Computed values

Calculations on the ligand transfer F* + SiHCl(CH3)2 → Cl* + SiHF(CH3)2, which hands Cl to a top Zn atom (originally bonded to 5 F) on ZnF2(110) (1.65 nm² cell) with transition-state theory on HSE06-D3(BJ)//r2SCAN+rVV10 (remark: r2SCAN+rVV10 missed its lab check on barriers) yield a log10 of the rate of crossing the barrier in s⁻¹ (from the gas at 1 Torr, per free site, 150 °C) of 1.7, a log10 of the rate of crossing the barrier in s⁻¹ (from the gas at 1 Torr, per free site, 250 °C) of 1.5, a log10 of the rate of crossing the barrier in s⁻¹ (from the gas at 1 Torr, per free site, 350 °C) of 1.3, a log10 of the rate constant of crossing the barrier in s⁻¹ (from the adsorbed state, 150 °C) of 2.1, a log10 of the rate constant of crossing the barrier in s⁻¹ (from the adsorbed state, 250 °C) of 4.1 and a log10 of the rate constant of crossing the barrier in s⁻¹ (from the adsorbed state, 350 °C) of 5.4.
Calculations on randomly distributed Ni vacancies in NiAl (#221) (c = 11.8/100 per lattice site, or 24% relative to Ni sites only) with PBEsol yield a density of states at the Fermi level of 0.38 states/(eV atom).
Calculations on the CHC(O)CHC(C)O + O → CC(O)CHC(C)O + OH reaction with all species adsorbed on Rh(211) with RPBE//rev-vdW-DF2 (remark: not checked against measurements) yield a reaction energy (each species adsorbed separately) of -0.77 eV.
Calculations on a surface N atom (bonded to 2 Al, and to C of the adsorbate; 0.1 Å above the adsorbate-free surface's top heavy atom) beside reacted CF2 (split into CF (on Al and N) and F (on Al)) on pristine AlN (10-10) facet (θ = 1.08 nm⁻²) with r2SCAN on r2SCAN+rVV10 geometries (remark: other products may be lower) yield a Bader charge of N (ground state) of -1.83 e and a Bader charge of N (with the core hole, counting its charge) of -1.47 e.
With B3LYP-D4/C-PCM, we obtain for the aqueous cleavage of the Ga-O bond of Ga(OH)2(H2O)-OIn(OH)2(H2O) (a cluster model of an oxide of In, Ga, Zn or Sn, such as IGZO or ITO) by H2O2 (keeping its O-O bond) (3 additional explicit waters, etchant concentration 1 mol/L, via initial coordination of the entering group to the metal) (remark: this method missed its lab check; the metal has fewer neighbors than in many solids, so may react far more easily than its film; the metal may hold too few waters; ωB97M-V's barriers on metals are below measured ones; forms with a further bridge, which can be much lower, were left out) a Gibbs energy rise at 25 °C (between the two points that set ωB97M-V's barrier) of 43.2 kJ/mol.
Calculations on the band of the bend of OH bonded to two Al (the 2nd highest in wavenumber of 4 such; 2 modes per cell) at the reacting site before the step O-H* + O-MoF5* → (O)2MoF4* + HF (earlier: MoF6 binds at O-H and loses F as HF) on hydroxylated α-Al2O3(0001) surface with 15.3 bridging OH groups per nm² (lateral cell size 1.4 nm²) with rev-vdW-DF2 (remark: such values missed their lab check in r2SCAN+rVV10) yield a harmonic wavenumber (intensity-weighted mean) of 844 cm-1.
Calculations on Hf(OiPr)4 adsorbed on Si(100)-(2×1), with one Cl on each dimer atom (coverage 0.42 per nm², intact) with RPBE-D3//r2SCAN+rVV10 (remark: not checked against measurements; counts from the monomer, though the vapour can be largely dimers) yield an adsorption energy (negative if bound) of -0.71 eV.
With r2SCAN, we obtain for interstitial Cu in amorphous Ta2N (relaxed from the largest voids, site-averaged) (remark: not checked against measurements; a learned potential made the glass; the glass settled further at some sites) a solution energy (against bulk Cu) of 0.00 eV.
With PBE0-D3(BJ)//ωB97X-D3(BJ), we obtain for the gas-phase dissociative ionization e⁻ + SeH(OMe) → SeH⁺ + OCH3 + 2 e⁻ (remark: not checked against measurements) a thermochemical threshold energy at 0 K of 11.79 eV.
With LC-ωPBE-D3(BJ)/SMD//B3LYP-D4, we obtain for the reaction of HF2⁻(aq) with the low-k SiOCH model cluster Si(CH3)2(OH)-OH that cleaves the Si–O bond (3 added explicit waters, c(etchant) = 1 mol/L, along the associative path) (remark: this method missed its lab check; the change with temperature is unreliable) a log10 of the Eyring rate per bond in s⁻¹ (80 °C, 1 mol/L of etchant) of 1.3.
Calculations on N occupying the oxygen site in amorphous 2:3:1 In-Ga-Zn oxide (O site, d(Ga–O) = 1.84, 1.87 Å and d(In–O) = 2.07 Å in the defect-free cell) with HISS (remark: a learned potential made the glass; not checked against measurements, and a related check on crystals missed; one site in one model) yield a reaction energy of filling the O vacancy (negative if favourable) (from ½N2, charge 0 when empty and -1 when filled, Fermi level at the conduction band minimum) of -0.50 eV and a reaction energy of filling the O vacancy (negative if favourable) (from ½N2, charge +2 when empty and -1 when filled, Fermi level at the conduction band minimum) of -3.03 eV.
With RPBE + Boltzmann transport, we obtain for Mo2CoB2 (#71) (remark: the same calculation in r2SCAN missed its lab check) an electron mean free path at 295 K, as ρλ over the phonon-limited resistivity (along a) of 5.04 nm, an electron mean free path at 295 K, as ρλ over the phonon-limited resistivity (along b) of 5.36 nm, an electron mean free path at 295 K, as ρλ over the phonon-limited resistivity (along c) of 5.15 nm, a current-weighted electron mean free path at 295 K (along a) of 5.34 nm, a current-weighted electron mean free path at 295 K (along b) of 5.79 nm and a current-weighted electron mean free path at 295 K (along c) of 5.51 nm.
With HSE06, we obtain for Ni replacing Si (NiSi) in 4H-SiC (hexagonal Si site, spin moment 3 μB in charge state -1 and 2 μB in charge state -2) a transition level above valence band (-1/-2) of 2.27 eV and a transition level below conduction band (-1/-2) of 0.87 eV.
Calculations on adsorbed CH3CH on Ir(111) with RPBE//rev-vdW-DF2 (remark: the same calculation in rev-vdW-DF2 missed its lab check) yield a formation energy (against CH4(g) and H2(g)) of 1.94 eV.
Calculations on the aqueous cleavage of the Si-O bond of Si(OH)-O at a bridgehead of the cage Si(OSiH2O)3SiH (a cluster model of SiO2) by acid hydrolysis with H3O⁺ (3 added explicit waters, c(etchant) = 1 mol/L, along the associative path) with ωB97M-V/SMD//B3LYP-D4 (remark: this method missed its lab check; probably too high, as the hydronium must stay beside the bond) yield a gas-phase electronic part of the Gibbs energy barrier at 25 °C of -22.5 kJ/mol, a continuum solvation part of the Gibbs energy barrier at 25 °C of 44.7 kJ/mol, a zero-point part of the Gibbs energy barrier at 25 °C of 5.0 kJ/mol, a thermal enthalpy part of the Gibbs energy barrier at 25 °C of -5.6 kJ/mol and an entropic (-TΔS) part of the Gibbs energy barrier at 25 °C of 71.2 kJ/mol.
With r2SCAN-D4//ωB97X-D3(BJ), we obtain for the gas-phase dissociative ionization e⁻ + SnCl2(NMe2) → SnCl2 + NMe2⁺ + 2 e⁻ (remark: not checked against measurements; a ground state's spin is unsure; the ion is taken intact, though it has a lower isomer) a thermochemical threshold energy at 0 K of 9.70 eV.